r2SCAN+rVV10 predicts that PbYGaCl6 in No. 102 has a hole mass (in the ab plane) of 4.4 m_e and a hole mass (along c) of 1.3 m_e.